{"compound": "Zr3NbAl2C2", "space_group": "P3m1", "system": "(11-20) surface, 8.1 Å film", "method": "DFT-PBEsol", "work function φ [eV]": 3.11}
{"compound": "(111)-oriented L12 TbTl3 surface", "system": "5.4 Å film", "method": "DFT-PBEsol", "remark": "not the ground state", "work function φ [eV]": 3.48}
{"compound": "(11-20)-oriented hexagonal tantalum ruthenium germanide TaRuGe surface", "space_group": "P-6m2", "system": "10.6 Å film", "method": "DFT-HSE06", "work function φ [eV]": 4.52}
{"compound": "tetragonal PdAg2 intermetallic", "space_group": "I4/mmm", "system": "(001) face, 5.9 Å film", "method": "DFT-r2SCAN", "remark": "doubtful", "work function φ [eV]": 4.22}
{"compound": "(11-20)-oriented hexagonal lutetium copper silicide LuCuSi surface", "space_group": "P63/mmc", "system": "6.1 Å film", "method": "DFT-HSE06", "work function φ [eV]": 4.39}
{"compound": "LaYAgCu", "space_group": "F-43m", "system": "(110) surface, 12.7 Å film", "method": "r2SCAN+SOC", "work function φ [eV]": 2.98}
{"compound": "Nb2Co3Cu", "space_group": "Ama2", "system": "(010) surface, 12.3 Å film", "method": "HSE12s", "work function φ [eV]": 4.12}
{"compound": "BaY4In5", "space_group": "P4/mmm", "system": "(110) surface, 5.3 Å film", "method": "WC", "work function φ [eV]": 2.72}
{"compound": "rhombohedral Pt2Sn3 intermetallic", "space_group": "R-3c", "system": "(11-20) face, 10.2 Å film", "method": "HISS", "work function φ [eV]": 4.31}
{"compound": "Hf4InC2Sb", "space_group": "P-6m2", "system": "(11-20) surface, 8.3 Å film", "method": "DFT-HSE06", "work function φ [eV]": 3.68}
{"compound": "Br2 Co1 O3 Sb2", "system": "F dopant on an O site (F_O) (site 2 of 2) in a sheet, 1 in 12", "method": "DFT-PBEsol", "remark": "not the ground state; doubtful", "work function φ [eV]": 4.00}
{"compound": "Cu1 Ge1 P2", "system": "(110)-oriented slab, about 8 Å thick (on the ordered crystal's own axes)", "method": "DFT-PBEsol", "work function φ [eV]": 5.02}
{"compound": "tetragonal calcium copper oxychloride (Ca2CuO2Cl2)", "space_group": "I4/mmm", "system": "(100) face, 5.7 Å film", "method": "DFT-PBEsol", "work function φ [eV]": 4.72}
{"compound": "(100)-oriented tetragonal magnesium cobalt boride MgCoB surface", "space_group": "P4/nmm", "system": "10.5 Å film", "method": "DFT-PBEsol", "work function φ [eV]": 4.19}
{"compound": "tetragonal Ge1 Ni5 S2", "space_group": "I4/mmm", "system": "2D sheet, 1 layer", "method": "DFT-HSE06", "work function φ [eV]": 5.50}
{"compound": "monoclinic Zr4ZnIn intermetallic", "space_group": "C2/m", "system": "(110) face, 14.5 Å film", "method": "DFT-HSE06", "work function φ [eV]": 3.73}
{"compound": "rhombohedral Ge1 Te3 Ti1", "space_group": "R-3", "system": "2D sheet, 1 layer", "method": "rVV10", "work function φ [eV]": 4.65}
{"compound": "monoclinic Fe2Pt2Pd5 intermetallic", "space_group": "C2/m", "system": "(001) face, 7.8 Å film", "method": "DFT-PBEsol", "work function φ [eV]": 4.63}
{"compound": "(010)-oriented orthorhombic nickel silicide Ni5Si surface", "space_group": "Cmmm", "system": "5.1 Å film", "method": "DFT-PBEsol", "work function φ [eV]": 5.03}
{"compound": "tetragonal CoCu2Al2 intermetallic", "space_group": "I4mm", "system": "(110) face, 6.3 Å film", "method": "HISS", "remark": "doubtful", "work function φ [eV]": 4.67}
{"compound": "(010)-oriented monoclinic As3 Cu1 Ge2 surface", "space_group": "Cc", "system": "11.9 Å film", "method": "DFT-r2SCAN", "work function φ [eV]": 4.69}
{"compound": "YCoSb2", "space_group": "P4/nmm", "system": "(100) surface, 8.5 Å film", "method": "DFT-PBEsol", "work function φ [eV]": 3.97}
{"compound": "PtSi2", "space_group": "Pnnm", "system": "(001) surface, 12.5 Å film", "method": "r2SCAN+SOC", "work function φ [eV]": 4.86}
{"compound": "orthorhombic Ta6Mo5Co intermetallic", "space_group": "Immm", "system": "(001) face, 13.5 Å film", "method": "optPBE-vdW", "work function φ [eV]": 4.82}